DFT results

1. hexagonal BaGa$_{2}$Ir in P6$_{3}$/mmc, Zn-on-Ga substitution (Zn$_{\mathrm{Ga}}$), 1 of 16 replaced: optB88-vdW (remark: doubtful: it includes the strain energy of another functional's geometry) substitution energy E$_{sub}$ 0.44 eV
2. monoclinic CuO$_{8}$W$_{2}$Y in P2/c, Pb-on-Cu substitution (Pb$_{\mathrm{Cu}}$), 1 of 4 replaced: HSE06 (remark: doubtful: it includes the strain energy of another functional's geometry) substitution energy E$_{sub}$ 0.86 eV
3. orthorhombic Au$_{2}$MgSc$_{3}$ in Pmc2$_{1}$, In-on-Mg substitution (In$_{\mathrm{Mg}}$), 1 of 4 replaced: mBEEF (remark: doubtful: it includes the strain energy of another functional's geometry) substitution energy E$_{sub}$ -0.19 eV
4. A15 Mo3Al in Pm-3n, Re substituting for Mo, 1 in 24: r²SCAN substitution energy E$_{sub}$ 0.02 eV
5. Sc2Cu4Ga3Al in P-4m2, Fe substituting for Al, 1 in 4: PBEsol substitution energy E$_{sub}$ 1.43 eV
6. orthorhombic Ca$_{2}$InZn$_{7}$ in C222, Li-on-Zn substitution (Li$_{\mathrm{Zn}}$) (site 3 of 5), 1 of 21 replaced: r²SCAN substitution energy E$_{sub}$ -0.06 eV
7. tetragonal zinc cyanamide in I$\bar{4}$2d, Hg-on-Zn substitution (Hg$_{\mathrm{Zn}}$), 1 of 12 replaced: PBEsol (remark: doubtful: the cell isn't fully relaxed) substitution energy E$_{sub}$ 2.24 eV
8. beta-tungsten diphosphide, Bi-on-W substitution (Bi$_{\mathrm{W}}$), 1 of 12 replaced: PBEsol substitution energy E$_{sub}$ 5.29 eV